First-principles data

The (010) face of orthorhombic MnCo$_{3}$Ga$_{2}$ (Cmmm) (11.9 Å film) was studied in DFT-r2SCAN (remark: doubtful), where its work function equals 4.74 eV.
Within r2SCAN+rVV10, Fe substituting for Si in A15 Mo3Si (Pm-3n) (1 in 8) is found to have a substitution energy of 1.68 eV.
Within DFT-PBEsol, orthorhombic CuGa$_{2}$AsSe$_{2}$ (Cmc2$_{1}$) is found to have a shear modulus (Hill average) of 29.31 GPa, a Young's modulus (Hill average) of 76.20 GPa, a Poisson's ratio (Hill average) of 0.300, a longitudinal speed of sound in a polycrystal of 4.344 km/s and a transverse speed of sound in a polycrystal of 2.322 km/s.
tetragonal TaPd$_{2}$Cu (P4/mmm) was studied in sX-LDA, where its theoretical band gap equals 0.00 eV.